Task: estimate the r²SCAN result for NaAgAu2Ti2O6 [Cmcm].
Answer: formation energy -1.98 eV per atom

Q: What does r²SCAN give for BeGa2SnP4 [I-4]?
A: The formation energy is -0.41 eV per atom.

Task: estimate the r²SCAN result for Pd6Cu4Au6B [Im-3m].
Answer: formation energy -0.15 eV per atom

Task: estimate the r²SCAN result for IrInSb [F-43m].
Answer: formation energy -0.27 eV per atom

Task: estimate the r²SCAN result for MgIn10Se10S6 [Cm].
Answer: formation energy -0.76 eV per atom

Q: What does r²SCAN give for Cs5Mo4AsO16 [P1]?
A: The formation energy is -2.12 eV per atom.

Q: What does r²SCAN give for RbKPd4 [F-43m]?
A: The formation energy is 0.01 eV per atom.

Task: estimate the r2SCANh result for CuIn15WSi7O40 [Pm].
Answer: formation energy -2.16 eV per atom

Task: estimate the r2SCAN+rVV10 result for HgCdBe3Se5 [P21].
Answer: formation energy -0.73 eV per atom

Q: What does r²SCAN give for ErMo15C8 [Cm]?
A: The formation energy is -0.14 eV per atom.

Task: estimate the r²SCAN result for Ca2ZrO4 [Pbam].
Answer: formation energy -3.50 eV per atom

Task: estimate the r2SCAN+rVV10 result for sodium bismuth sulfide [I41/amd].
Answer: formation energy -0.88 eV per atom

Q: What does r²SCAN give for LiHf8Ti16C16S12 [R3m]?
A: The formation energy is -1.26 eV per atom.

Task: estimate the r²SCAN result for BaCu2Se2 [Pnma].
Answer: formation energy -1.05 eV per atom

Task: estimate the r²SCAN result for CaLu2O4 [Cmcm].
Answer: formation energy -3.63 eV per atom

Task: estimate the HSEsol result for NaLi2Ge3SeS5 [P-1].
Answer: formation energy -0.78 eV per atom